DFT results

PBEsol run on Pt3Rb2Te4 (space group Fmmm) finished: conduction-band effective mass = 0.45 m₀
sX-LDA run on BGaInP3 (space group P6_3mc), biaxial ε∥ = -1%, (0001) plane finished: theoretical energy gap = 0.28 eV
mTASK run on As3KMg4 (space group R-3m) finished: hole eff. mass (directional harmonic avg.) = 0.496 m₀
HSE06 run on BBaKO3 (space group C2/m) finished: formation energy per atom = -2.54 eV/atom
r2SCAN run on ordered Cs0.5Rb0.5I0.75Br0.25 (space group Cm) finished: highest Γ-point phonon frequency of the simulation cell = 82.53 cm⁻¹, ΔH_mix relative to CsRbBr2 (P-6m2) and CsRbI2 (P-6m2) = 5.823 meV/atom
HISS run on Si2Y (space group P6/mmm), uniaxial [1-100] strain of +3.6% (remark: without LO-TO splitting) finished: ω_max(Γ) = 488 cm⁻¹
r2SCAN run on AlBiO6Zn2 (space group R3), biaxial ε∥ = -1%, (11-20) plane finished: energy difference ΔE with respect to the unstrained lattice = 1.886 meV/atom, average in-plane stress (tensile positive) = -2.843 GPa
PBEsol run on ordered Hf0.5Zr0.5SnO4 (space group Immm) finished: hole eff. mass (directional harmonic avg.) = 1.703 m₀, arithmetic mean of the Voigt and Reuss shear moduli = 93.37 GPa, Hill-averaged Young's modulus = 242.8 GPa, highest Γ-point phonon frequency of the simulation cell = 749.7 cm⁻¹, ΔH_mix relative to HfSnO4 (Cmmm) and ZrSnO4 (Cmmm) = 0.121 meV/atom, ν (Hill average) = 0.300